Compound & Symmetry & System & Method & Remark & Electron band mass [mₑ] \\
\hline
Al$_3$B$_4$N$_7$ & R3m & uniaxially strained by +1% along [11-20] & DFT (PBEsol) & - & 0.42 \\
MgGa2HfO6 & R3 & - & DFT-LDA & - & 0.37 \\
In7GaSe4S4 & P3m1 & +3% biaxial strain in the (0001) plane, other dimensions held & r²SCAN+D3(BJ) & - & 0.18 \\
SnGeSTe & Pm & -3% uniaxial strain along [010] & TPSS & doubtful: the gap is so narrow that the bands may be inverted & 0.29 \\
BaSrScBiO$_6$ & R3 & - & HSE06 hybrid DFT & - & 0.58 \\
CH$_7$Al$_3$O & P-1 & at the lattice parameters of CH$_7$Ga$_3$O & r²SCAN+D3(BJ) & - & 1.26 \\
SrAg$_2$SiTe$_3$Se & P1 & - & HSE12 & - & 0.34 \\
V$_4$Co$_5$Sb$_5$ & I-4 & (100) biaxial strain, ε = +1% & DFT (PBEsol) & doubtful & 1.07 \\
KBe2BO3Cl2 & R32 & - & r2SCAN meta-GGA & - & 0.49 \\
C$_4$H$_8$N$_3$O$_4$P & P1 & at a pressure of 4.5 GPa & rVV10 & doubtful & 1.98 \\
Cu$_3$TeS$_3$F & R3m & - & PBEsol+D3 & - & 0.47 \\
BiAlB$_2$O$_6$ & C2 & - & GLLB-SC & - & 0.95 \\